- La₆CoAu₂N [P2₁/c, no. 14], 197Au Mössbauer spectrum: DFT (r2SCAN) QS(Au) -1.65 mm/s, principal EFG component Vzz at the Au site -13.9 ×10²¹ V/m², η of the EFG at Au 0.85